We ran LAK on r2SCAN geometries on an O atom (bonded to 3 In and 1 Zn; 2.98 Å from the defect) at interstitial H (charge +1; as a hydroxyl; nearest metals In at 2.7 Å, Zn at 2.8 Å, In at 2.8 Å, In at 3.1 Å and In at 3.1 Å) in a-InGaZnO₄ (cooling rate 270 K/ps) (remark: such values missed their lab check; a learned potential made the glass; includes a lasting rearrangement of the glass; the sign means little, as η is near 1) and found that its nuclear quadrupole coupling constant C_Q of ¹⁷O is -1.65 MHz.